CCSD(T)//ωB97X-D3(BJ) predicts that gaseous ZnEt(NCO) (name: ethyl(isocyanato)zinc) (remark: not checked against measurements; an electronic state is unsure) has a vertical ionization energy of 10.43 eV.

r2SCAN-D4//ωB97X-D3(BJ) gives gaseous TiCl(NH2)2 (name: diamidochlorotitanium) (remark: not checked against measurements) a vertical ionization energy of 7.14 eV, an adiabatic ionisation energy of 7.00 eV and a VEA of 0.10 eV.

PBE0-D3(BJ)//ωB97X-D3(BJ) predicts that gaseous HfCpF2 (name: (cyclopentadienyl)difluorohafnium) (remark: not checked against measurements) has a vertical ionization energy of 6.88 eV, an adiabatic ionisation energy of 6.74 eV, a VEA of 0.36 eV, an adiabatic electron affinity of 0.43 eV and an anion VDE of 0.48 eV.

r2SCAN-D4//ωB97X-D3(BJ) predicts that gaseous IrCp(chd) (name: (1,3-cyclohexadiene)(cyclopentadienyl)iridium) (remark: not checked against measurements) has a vertical ionization energy of 7.08 eV and an adiabatic ionisation energy of 6.64 eV.

ωB97M-V//ωB97X-D3(BJ) gives gaseous AsH2(OH) (name: hydroxyarsine) (remark: not checked against measurements) a vertical ionization energy of 10.44 eV and an adiabatic ionisation energy of 9.43 eV.

CCSD(T)//ωB97X-D3(BJ) gives gaseous SiCl2(OH2) (name: aquadichlorosilicon) (remark: not checked against measurements) a vertical ionization energy of 9.25 eV, an adiabatic ionisation energy of 8.18 eV, an electron affinity (adiabatic, anion in loosely held pieces) of 1.17 eV and a VDE of the anion (dissociated into weakly bound fragments) of 1.84 eV.

r2SCAN-D4//ωB97X-D3(BJ) gives gaseous InPhCl2 (name: dichloro(phenyl)indium) (remark: not checked against measurements) a vertical ionization energy of 9.44 eV, an adiabatic ionisation energy of 9.23 eV, a VEA of 0.63 eV, an adiabatic electron affinity of 1.84 eV and an anion VDE of 2.76 eV.

r2SCAN-D4//ωB97X-D3(BJ) gives gaseous VI (name: vanadium monoiodide) (remark: not checked against measurements; not a one-electron transition, so may not be a spectrum's first strong band) a vertical ionization energy of 7.28 eV.

PBE0-D3(BJ)//ωB97X-D3(BJ) predicts that gaseous Zn(SiMe3) (name: (trimethylsilyl)zinc) (remark: not checked against measurements) has a vertical ionization energy of 6.26 eV, an adiabatic ionisation energy of 5.94 eV, a VEA of 0.49 eV, an adiabatic electron affinity of 0.76 eV and an anion VDE of 0.98 eV.

PBE0-D3(BJ)//ωB97X-D3(BJ) predicts that gaseous BCl2(NHMe) (name: dichloro(methylamino)borane) has a vertical ionization energy of 9.94 eV.

ωB97M-V//ωB97X-D3(BJ) predicts that gaseous SI2 (name: sulfur diiodide) (remark: not checked against measurements) has a vertical ionization energy of 8.77 eV, a VEA of 1.26 eV, an adiabatic electron affinity of 2.18 eV and an anion VDE of 3.02 eV.

B2GP-PLYP-D3(BJ)//ωB97X-D3(BJ) gives gaseous MgCl(OMe) (name: chloro(methoxo)magnesium) (remark: not checked against measurements) a vertical ionization energy of 10.06 eV, an adiabatic ionisation energy of 9.58 eV, a VEA of 0.17 eV, an adiabatic electron affinity of 0.67 eV and an anion VDE of 1.57 eV.